r2SCAN+rVV10 gives a surface Ru atom (bonded to 9 Ru, and to Cl and Hf of the adsorbate; level with the adsorbate-free surface's top heavy atom) beside intact adsorbed HfCl4 on bare Ru(0001) (coverage 0.99 per nm²) a shortest bond length Ru-Ru of 2.58 Å, a longest bond length Ru-Ru of 2.82 Å, a bond length Ru-Cl (to the adsorbate) of 2.45 Å and a bond length Ru-Hf (to the adsorbate) of 3.05 Å.